DFT results

| Formula | Symmetry | System | Functional | Remark | Result |
|---|---|---|---|---|---|
| freestanding Hf$_{0.5}$Zr$_{0.5}$O$_{2}$ membrane with (001) faces and 6 cation layers, derived from the polar oIII polymorph (Pca2_1) | - | polar axis c, Hf and Zr in alternate planes, 1×2 cell, with 1 × (F⁻ added on the positive face and O replaced by F on the negative face) per 53 Å² cell | r2SCAN+rVV10 | not checked against measurements | average bond length d$_{avg}$ of O coordinated to 4 metal atoms at the surface with positive polarization charge 2.26 Å; average net atomic charge (Bader) of oxygen with 4 cation neighbors at the polarization's positive face -1.37 e |
| vapor-phase oxidative addition (OA) step Rh(CH$_{2}$CHCH$_{2}$)(CO)$_{2}$ + Si$_{2}$H$_{6}$ → Rh(CH$_{2}$CHCH$_{2}$)(SiH$_{3}$)$_{2}$(CO)$_{2}$ | - | - | ωB97M-V//ωB97X-D3(BJ) | - | κ$_{Eck}$ at 100 °C for the highest-lying TS 1; κ$_{Eck}$ at 200 °C for the highest-lying TS 1; κ$_{Eck}$ at 300 °C for the highest-lying TS 1; κ$_{Eck}$ at 400 °C for the highest-lying TS 1 |
| isolated neutral Zn–Ru diatomic system | - | lowest electronic state found, relative to the separate atoms | scalar-relativistic CCSD(T) | not checked against measurements | interaction energy at a separation of 0.3 Å 8359.9 eV; interaction energy at a separation of 0.35 Å 5618.6 eV; interaction energy at a separation of 0.4 Å 3888.5 eV; interaction energy at a separation of 0.45 Å 2789.2 eV; interaction energy at a separation of 0.5 Å 2049.3 eV; interaction energy at a separation of 0.6 Å 1069.8 eV |
| (101) face of alpha-cristobalite SiO$_{2}$ carrying 4.9 hydroxyls per square nanometre as single silanols | - | Ge atom (in GeH2; bonded to 2 H, and to O and Si of the surface) of reacted GeH2 (turned into GeH3O (with OH from the slab, on Si)), coverage 0.61 per nm² | r2SCAN ΔSCF on r2SCAN+rVV10 geometries | its lab check passed, but had no case like this; a 3p hole stands in for the 3d one; other products may be lower | Ge 3d5/2 binding energy (referenced to the vacuum level of the adsorbate-free surface, calibrated to one measured line) 36.38 eV |
| wurtzite GaN with Zr on 18.8% of the cation sites and compensating vacancies on 6.25% of the cation sites | - | stress-free, one quasi-random Ga36Zr9N48 cell, uniform polarization reversal through the layered hexagonal structure | HSE06 on r2SCAN+rVV10 geometries | not checked against measurements; includes an atom's hop to another site | activation barrier for ferroelectric switching 299.1 meV per formula unit |
| bare W(110) | - | reaction AlMe3 → C3H8Al* + H* (by C-H scission; AlMe3 = trimethylaluminium) at a full inhibitor layer of acetic acid (bound by AcOH → C2H3O2* + ½ H2; 7.4 per nm²), 1.48 nm² cell, gas at 10 Pa | transition-state theory on optB88-vdW//r2SCAN+rVV10 | not checked against measurements; assumes that the H is carried off; the inhibitors move aside, over an unknown barrier; with estimated vibrations | common logarithm of the net per-site reaction rate in s⁻¹ at 150 °C, competition from other reactions ignored -32.7; common logarithm of the net per-site reaction rate in s⁻¹ at 250 °C, competition from other reactions ignored -26.6; common logarithm of the net per-site reaction rate in s⁻¹ at 350 °C, competition from other reactions ignored -22.6 |
| chd adsorbed on Rh(111) | - | chd: 1,3-cyclohexadiene | RPBE//rev-vdW-DF2 | the same calculation in rev-vdW-DF2 missed its lab check on binding energies | harmonic-oscillator adsorption free energy at 10 Pa, 200 °C 0.66 eV; harmonic-oscillator adsorption free energy at 10 Pa, 300 °C 0.94 eV; harmonic-oscillator adsorption free energy at 10 Pa, 400 °C 1.23 eV |
| InGaZnO$_{4}$ in the amorphous state | - | O atom (neighbours Ga at 1.84 Å (which has 3 O), Ga at 1.84 Å (4 O), In at 2.27 Å (5 O); 2.92 Å from the defect) at an O vacancy (charge +1; the missing O was bonded to 1 In, 2 Ga and 1 Zn; nearest metals Ga at 2.0 Å, In at 2.4 Å, Ga at 2.5 Å, Ga at 2.8 Å and Zn at 2.9 Å) | LAK on r2SCAN geometries | not checked against measurements; a learned potential made the glass; it may ionize in a larger cell; this form is never the stable one in HSE06 | A$_{iso}$(¹⁷O) -61.9 MHz; principal ¹⁷O HFCC (smallest in magnitude) -51.8 MHz; intermediate-magnitude principal value of the ¹⁷O hyperfine tensor -52.3 MHz; ¹⁷O hyperfine coupling A$_{zz}$ (largest-magnitude principal value) -81.5 MHz |
| a-InGaO (In:Ga = 1:5) | - | Ga atom (with a share of the trapped electrons; neighbours O at 1.84, 1.87 and 1.93 Å; nearest metal Ga at 2.43 Å; 4.58 Å from the defect) at an O vacancy holding one H (charge -1; as H on metal; the missing O was bonded to 3 Ga; nearest metals Ga at 1.9 Å, Ga at 2.0 Å, Ga at 2.6 Å, Ga at 3.2 Å and Ga at 3.4 Å) | r2SCAN meta-GGA | not checked against measurements; a learned potential made the glass; metals trap two of the electrons, and in HSE06 such forms are almost never as stable as charge +1; without the cell's charged background, about 0.2 eV higher per unit of positive charge; with the core hole its sign may differ | ΔE$_{B}$(Ga 1s, initial state) with respect to the pristine-film Ga average 0.20 eV; Ga 1s binding energy shift without final-state effects, relative to the same atom in the absence of the defect 0.13 eV |
| amorphous multicomponent oxide with In, Ga and Zn cations in a mole ratio of 4:1:1 | - | O atom (bonded to 3 In and 1 Zn at 2.06 to 2.38 Å), defect-free, quenched sample 3 | r2SCAN with semicore states | such values missed their lab check; a learned potential made the glass; the sign means little, as η is near 1 | ¹⁷O QCC (C_Q) 3.41 MHz |
| In-doped wurtzite Al$_{0.83}$Sc$_{0.17}$N with In on 16.7% of cation sites | - | stress-free, one quasi-random Al32Sc8In8N48 cell, uniform polarization reversal through the layered hexagonal structure | r2SCAN meta-GGA | not checked against measurements | activation barrier for ferroelectric switching 227.4 meV per formula unit; relative energy of the reversed state (initial state = 0, dopants not redistributed) 0.0 meV per formula unit; half the switched polarization along c 120.6 μC/cm2 |
| amorphous-phase Ir$_{80}$Si$_{20}$ | - | melt-quenched | DFT (PBEsol) | a learned potential made the glass | typical distance from each Si atom to its closest Si neighbor 3.30 Å; typical distance from Si to its nearest Ir neighbor 2.36 Å; typical distance from each Ir atom to its closest Ir neighbor 2.62 Å |
| gas-phase dissociation 1,2,4,5-C6H2F4⁻ → C6HF4 (SMILES Fc1[c]c(F)c(F)cc1F) + H⁻ | - | parent molecule: 1,2,4,5-tetrafluorobenzene | ωB97M-V//ωB97X-D3(BJ) | not checked against measurements; the ion is at best metastable | reaction energy for dissociation at 0 K 4.11 eV |
| amorphous Al$_{2}$O$_{3}$ with 7.2 OH/nm² | - | reaction HfCpCl3 → Hf(C5H5)Cl2* + Cl* (with one of the surface's OH pulled off it and onto the Hf in the product's settled form; HfCpCl3 = trichloro(cyclopentadienyl)hafnium), 1.11 nm² cell | r2SCAN+rVV10 | this method missed its lab check on barriers; one patch of a glass that a learned potential made; other bonds change too; the saddle may be that of another motion; the slab has a lower form | apparent activation energy relative to the separated reactants -0.98 eV |
| gas-phase addition reaction of MoO$_{2}$I$_{2}$ with NH$_{3}$ giving Mo(NH$_{2}$O)(OH)I$_{2}$ | - | - | PBE0-D3(BJ)//ωB97X-D3(BJ) | not checked against measurements | enthalpy of reaction at 298 K 166.0 kJ mol⁻¹ |
| bare monoclinic HfO2(-111) | - | F atom (in C4F5; bonded to C; F-C 1.38 Å; one of 2 alike) of reacted hexafluorobutadiene (split into C4F5 (on Hf and O) and F (on Hf)), coverage 0.76 per nm² | r2SCAN ΔSCF on r2SCAN+rVV10 geometries | not checked against measurements; other products may be lower | F 1s XPS chemical shift with respect to the F atom of gas-phase C$_{4}$F$_{6}$ that is bound to C and lies 1.31 Å from its non-hydrogen neighbour -2.72 eV; initial-state part of the F 1s shift (relative to F bonded to C in gaseous C4F6, 1.31 Å from its heavy neighbour) -1.36 eV; final-state (screening) part of the F 1s shift (relative to F bonded to C in gaseous C4F6, 1.31 Å from its heavy neighbour) -1.36 eV |
| gas-phase dissociative ionization e⁻ + TiF(NMe2) → TiF⁺ + NMe2 + 2 e⁻ | - | - | ωB97M-V//ωB97X-D3(BJ) | not checked against measurements; unsure, as CCSD(T) disagrees | 0 K thermochemical threshold energy 10.27 eV |
| an adlayer of atomic Zr on Si-terminated ZrSi2(021) (axes c < a < b) | - | 0.92 nm² cell | optB88-vdW//rev-vdW-DF2 | not checked against measurements; lies above a mixture of thinner and denser layers in rev-vdW-DF2 | E$_{form}$ per adsorbate (mean, 3.3 nm⁻², μ_Zr = bulk Zr) -0.10 eV; E$_{form}$ per adsorbate (mean, 5.5 nm⁻², μ_Zr = bulk Zr) -0.04 eV; E$_{form}$ per adsorbate (mean, 6.6 nm⁻², μ_Zr = bulk Zr) -0.07 eV; E$_{form}$ per adsorbate (mean, 8.7 nm⁻², μ_Zr = bulk Zr) -0.15 eV; E$_{form}$ per adsorbate (mean, 10.9 nm⁻², μ_Zr = bulk Zr) -0.10 eV |
| Sc-doped wurtzite AlN with Sc on 16.7% of cation sites | - | stress-free, one quasi-random Al40Sc8N48 cell | HSE06 hybrid DFT | the same calculation in r2SCAN+rVV10 missed its lab check | electromechanical coupling coefficient k_t² 12.9 % |
| diamond cubic Si | Fd-3m | Tl on Si's site, charge -1, no free-carrier scattering, 1e20 defects/cm³ | PBEsol (partly with r2SCAN force constants) + T-matrix and Boltzmann transport | the same calculation in r2SCAN missed its lab check on dopants that give free carriers | phonon thermal conductivity at 300 K with the defect's mass mismatch but unchanged force constants 49.7 W/(m K); lattice thermal conductivity at 300 K with defect scattering from force-constant changes only 97.9 W/(m K) |
| Mo(CH3NCH2)(N(CH3)2)3 adsorbed on Mo(321) | - | - | rev-vdW-DF2 | some starts fell apart, so it may be short-lived | minimum Mo(ads)-Mo(surf) bond distance 2.60 Å; nearest surface Mo distance from adsorbate C 2.30 Å; nearest surface Mo distance from adsorbate N 2.08 Å; longest intra-adsorbate Mo-N bond length 2.13 Å; longest intra-adsorbate C-N bond length 1.48 Å |
| amorphous In-Ga oxide (In:Ga = 1:1) | - | Ga atom (bonded to 4 O; 3.51 Å from the defect) at an O vacancy holding one H (charge -1; as H on metal; the missing O was bonded to 2 In and 1 Ga; nearest metals Ga at 1.7 Å, In at 2.3 Å, In at 2.4 Å, Ga at 3.1 Å and In at 3.2 Å) | HSE06 on r2SCAN geometries | such values missed their lab check; a learned potential made the glass; metals trap two of the electrons, and in HSE06 such forms are almost never as stable as charge +1 | C_Q(⁷¹Ga) -20.0 MHz |
| Si$_{3}$Ge:As (P-4m2, [As] = 2.5×10²⁰ cm⁻³, 2.08% of Ge sites) | - | ordered alloy, periodic array of neutral dopants, at the undoped r2SCAN lattice, no spin-orbit coupling | r2SCAN meta-GGA | the same calculation in HSE06 missed its lab check | calculated doping-induced change in the separation of the host-like conduction and valence band edges -0.037 eV |
| zinc-blende GaAs | F-43m | Te on As's site, charge +1, no free-carrier scattering | HSE06 (partly with r2SCAN force constants) + T-matrix and Boltzmann transport | the same calculation in r2SCAN missed its lab check on dopants that give free carriers; the defect's scattering is probably a little low | κ$_{L}$ at 300 K with 1 × 10¹⁷ defects/cm³ 46.2 W/(m K); 300 K lattice thermal conductivity at a defect density of 1E18 cm-3 46.0 W/(m K); phonon thermal conductivity at 300 K and a defect density of 1 × 10¹⁹ cm⁻³ 44.3 W/(m K); lattice contribution to the thermal conductivity at 300 K with 1 × 10²⁰ defects per cm³ 34.5 W/(m K); lattice thermal conductivity (LTC) with 1 × 10^21 defects/cm^3 at T = 300 K 16.9 W/(m K) |